O-deficient site (V_O) with 2 H added, close to the a-HfO2/a-SiO2 interface, 1.2 angstroms inside the HfO2 (amorphous) from interface 1 by r²SCAN (remark: one site in one model; a nearby site is lower; a lower state of another sort isn't counted; a lower structure may be missing; not checked against measurements) => energy of reaction for passivation, atoms referenced to H2 molecules, Fermi energy at midgap of a-HfO2 (negative = exothermic) -0.47 eV
Ca on Ga's site with added H near the interface of Si3N4 on the polar faces of GaN, 3.0 Å deep in GaN, interface 1, Ga-face (0001) GaN/Si3N4 by HISS (remark: one site in one model; its depth differs with its charge; not checked against measurements) => passivation energy ΔE_pass w.r.t. molecular H2 at EF − E_VBM = Eg/2 in GaN (< 0 if exothermic) -1.51 eV
O on N's site with added H near the interface of Si3N4 on the polar faces of Al0.25Ga0.75N, 4.1 Å inside Al0.25Ga0.75N from interface 1, where its (0001) metal face meets Si3N4 by r²SCAN (remark: one site in one model; the passivant doesn't stay bonded at the defect; its depth differs with its charge; not checked against measurements) => passivation energy ΔE_pass w.r.t. molecular H2 at EF − E_VBM = Eg/2 in Al0.25Ga0.75N (< 0 if exothermic) 1.52 eV
P on Si's site with added H near the interface of HfO2/SiO2 on Si(001), top interface SiO2/Si(001), no. 1, 2.1 Å on the Si side by HISS (remark: one site in one model; includes a wider rearrangement of the stack; not checked against measurements) => defect passivation energy with chemical potentials set by H2 molecules (Fermi energy at Si midgap, negative if exothermic) -0.80 eV
V_P + H near the interface of In0.5Ga0.5As strained to the in-plane lattice of InP(001), located in InP, interface 1 at a distance of 2.3 Å by HSE06 (remark: one site in one model; not checked against measurements) => passivation energy ΔE_pass w.r.t. molecular H2 at EF − E_VBM = Eg/2 in In0.5Ga0.5As (< 0 if exothermic) 0.16 eV
C on O's site with added H near the interface of amorphous HfO2 on amorphous InGaZnO4, 6.1 Å into the amorphous InGaZnO4 from interface 1 by HISS (remark: one site in one model; includes a wider rearrangement of the stack; an unsure charge correction; the passivant doesn't stay bonded at the defect; its depth differs with its charge; not checked against measurements) => energy of reaction for passivation, atoms referenced to H2 molecules, Fermi energy at midgap of a-InGaZnO4 (negative = exothermic) -1.83 eV
Si vacancy containing 3 H atoms close to the interface between Si3N4 and the underlying Si(001), 1.2 Å deep in Si, measured from interface 1 by HSE06 (remark: one site in one model; includes a wider rearrangement of the stack; the carrier is trapped on other atoms nearby; not checked against measurements) => defect passivation energy with chemical potentials set by H2 molecules (Fermi energy at Si midgap, negative if exothermic) -1.44 eV
an N vacancy with added H near the interface of SiO2 on the polar faces of GaN, 1.3 Å into the GaN from interface 1, the Ga face, (0001), of GaN against SiO2 by r²SCAN (remark: one site in one model; the defect moves or rebonds away from this site; includes a wider rearrangement of the stack; an unsure charge correction; its depth differs with its charge; not checked against measurements) => passivation energy ΔE_pass w.r.t. molecular H2 at EF − E_VBM = Eg/2 in GaN (< 0 if exothermic) 0.25 eV
complex of one oxygen vacancy and 2 hydrogen atoms near the interface between HfO2/SiO2 and Si0.75Ge0.25(001) strained to the Si lattice, 0.9 Å deep in amorphous SiO2, taking interface 1, its contact with the top (001) face of Si0.75Ge0.25, as the origin by HISS (remark: one site in one model; not checked against measurements) => passivation energy ΔE_pass w.r.t. molecular H2 at EF − E_VBM = Eg/2 in Si0.75Ge0.25 (< 0 if exothermic) -1.47 eV
S on As's site with added H near the interface of Al2O3 on As-terminated In0.5Ga0.5As(001), top interface Al2O3/In0.5Ga0.5As(001) with As termination, no. 1, 4.0 Å on the In0.5Ga0.5As side by HSE06 (remark: one site in one model; not checked against measurements) => passivation energy ΔE_pass w.r.t. molecular H2 at EF − E_VBM = Eg/2 in In0.5Ga0.5As (< 0 if exothermic) 0.56 eV
Si vacancy containing 3 H atoms close to the interface between Si2N2O and the underlying Si(001), 3.5 Å deep in Si, measured from interface 1 by HISS (remark: one site in one model; a broken-symmetry spin state; an unsure charge correction; not checked against measurements) => defect passivation energy with chemical potentials set by H2 molecules (Fermi energy at Si midgap, negative if exothermic) -4.29 eV